Computed values

According to DFT-PBEsol, NaCl-type BaO (remark: doubtful: two programs disagree under PBEsol) has a linear CTE α_avg (300 K) of 15.11 ppm/K. In the lab, it shows a linear thermal expansion coefficient of 17.8 10⁻⁶/K (mean).